Simulation summary

Au<sub>8</sub>Cu (space group I4/mmm, tetragonal), (001) face, 7.9-Å-thick slab by PBEsol -> E<sub>vac</sub> − E<sub>F</sub> 5.1 eV
Mn<sub>2</sub>Co<sub>4</sub>Ga<sub>2</sub>C (space group I4/mmm, tetragonal), (101) face, 4.2-Å-thick slab by PBEsol -> E<sub>vac</sub> − E<sub>F</sub> 4.9 eV
LiFeN (space group Pmn21), (100) surface, 5.7 Å film by N12 -> E<sub>vac</sub> − E<sub>F</sub> 3.1 eV
NbMoN (space group P3m1, trigonal), (11-20) face, 4.6-Å-thick slab by PBEsol -> E<sub>vac</sub> − E<sub>F</sub> 3.7 eV
NiAuSn<sub>3</sub> (space group P2<sub>1</sub>/c, monoclinic), (001) face, 8.4-Å-thick slab by LDA -> E<sub>vac</sub> − E<sub>F</sub> 4.4 eV
Mg<sub>4</sub>La<sub>2</sub>NiAu (space group Amm2, orthorhombic), (110) face, 9.7-Å-thick slab by r2SCAN -> E<sub>vac</sub> − E<sub>F</sub> 3.4 eV
CaAuAs, (11-20) slab, thickness t ≈ 11 Å (ordered-cell indices) by rev-vdW-DF2 (remark: doubtful) -> E<sub>vac</sub> − E<sub>F</sub> 4.0 eV
TiTaMn, (110) slab, approximately 11 Å thick, with Hf on the outermost Mn sites by OFR2 -> E<sub>vac</sub> − E<sub>F</sub> 4.2 eV
V<sub>3</sub>Ru<sub>2</sub>Fe<sub>2</sub> (space group R-3m, rhombohedral), (0001) face, 17.7-Å-thick slab by PBEsol -> E<sub>vac</sub> − E<sub>F</sub> 4.4 eV
CuSbSe (space group Pmn2<sub>1</sub>, orthorhombic), (100) face, 9.6-Å-thick slab by vdW-DF-cx -> E<sub>vac</sub> − E<sub>F</sub> 4.6 eV
Au<sub>6</sub>Ag<sub>5</sub>Sn, (010) slab, thickness ≈ 9 Å, indexed as {11-20} in the underlying hexagonal cell, Cu substituted for the outermost Ag by HSE06 -> E<sub>vac</sub> − E<sub>F</sub> 4.6 eV
Rh<sub>2</sub>CoAl, (11-20) slab, approximately 8 Å thick, with Ga on the outermost Al sites by r2SCAN (remark: doubtful) -> E<sub>vac</sub> − E<sub>F</sub> 4.5 eV
Sc<sub>6</sub>Rh<sub>5</sub>Ge (space group Immm, orthorhombic), (001) face, 6.8-Å-thick slab by HSE06 -> E<sub>vac</sub> − E<sub>F</sub> 3.9 eV
CaNbO3 (space group R3c), (11-20) surface, 5.6 Å film by BEEF-vdW -> E<sub>vac</sub> − E<sub>F</sub> 3.0 eV
V<sub>3</sub>W (space group Fm-3m, cubic), (110) face, 10.6-Å-thick slab by LDA+SOC -> E<sub>vac</sub> − E<sub>F</sub> 5.0 eV
BaSr<sub>2</sub>Zn<sub>4</sub> (space group Immm, orthorhombic), (100) face, 6.6-Å-thick slab by r2SCAN -> E<sub>vac</sub> − E<sub>F</sub> 3.0 eV